DFT results

[PBE+D3] In₂Sb₂Se₃Te₃ (No. 8), two-dimensional crystal, 2 monolayers: electron affinity = 5.00 eV
[PBEsol] cesium hydrogen fluoride (CsHF₂), slab cut parallel to the (100) plane, roughly 9 angstroms thick, using the ordered phase's crystallographic axes: electron affinity = 1.09 eV
[HSE06] zinc-blende hafnium(IV) carbide (110) (No. 216), film thickness 7.1 Å: electron affinity = 2.76 eV
[r2SCAN] sodium hexafluorobismuthate (NaBiF₆) (No. 225), (001) surface, film thickness 4.3 Å: electron affinity = 6.33 eV
[PBE] HfZrO4 (P21), (001) surface, 5.2 Å film: electron affinity = 1.47 eV
[LDA] CdZn2S2Se (I-4m2), (100) surface, 7.9 Å film: electron affinity = 4.19 eV
[LDA] cadmium diiodide (CdI₂) (No. 160), two-dimensional crystal, 3 monolayers: electron affinity = 4.34 eV
[WC] YTlS₂ (112̄0) (No. 166), film thickness 4.0 Å: electron affinity = 3.02 eV
[HSE06] Hf₃S₅Te, two-dimensional crystal: electron affinity = 4.73 eV
[vdW-DF-cx] Al₃PAs₂ (112̄0) (No. 156), film thickness 9.9 Å: electron affinity = 4.53 eV
[PBEsol] HgZn₂Mg₃O₆ (100) (No. 5), film thickness 9.8 Å: electron affinity = 4.61 eV
[r2SCAN] rock-salt KCl (Fm-3m), (001) surface, 18.7 Å film: electron affinity = 0.71 eV [measured: KCl (Fm-3m): electron affinity = 0.4 eV]
[TPSS] PdPtSe₂S₂ (001) (No. 14), film thickness 8.4 Å: electron affinity = 4.62 eV
[HSE06+D3(BJ)] AlN (Fm-3m), (001) surface, 16.2 Å film: electron affinity = 1.03 eV [measured: AlN (phase not stated): electron affinity = 1.9 eV (clean surface, approximate)]
[PBE] silver hydrogen difluoride (AgHF₂) (No. 166), (112̄0) surface, film thickness 7.4 Å: electron affinity = 4.07 eV
[RPBE] rutile-type silicon(IV) oxide (100), film thickness 6.4 Å: electron affinity = 3.99 eV [measured: SiO2 (amorphous): electron affinity = 0.9 eV (298 K)]
[PBEsol] La₄N₃H₃ (100) (No. 10), film thickness 18.0 Å: electron affinity = 2.53 eV
[PBE] ordered PbS₀.₅Se₀.₅ (112̄0) (No. 166), film thickness 8.6 Å: electron affinity = 3.41 eV
[PBE] Al₂Ga₃P₃As₂ (112̄0) (No. 160), film thickness 5.8 Å: electron affinity = 5.12 eV
[r2SCAN] aluminium antimonide (AlSb), (110) surface, film thickness 13.1 Å: electron affinity = 4.13 eV [measured: electron affinity = 3.65 eV (single crystal, (110) face, photoelectric threshold minus gap)]
[PBE] zinc-blende CdS (F-43m), (110) surface, 4.2 Å film: electron affinity = 3.92 eV [measured: CdS (P63mc): electron affinity = 4.5 eV (approximate value)]
[r2SCAN+rVV10] Mo₂S₂SeTe (No. 6), two-dimensional crystal, 2 monolayers (remark: doubtful): electron affinity = 3.65 eV
[rev-vdW-DF2] HPbOCl (C2/m), sheet, 1 layer: electron affinity = 2.73 eV
[PBE] Ge8Te5Se3, sheet: electron affinity = 3.37 eV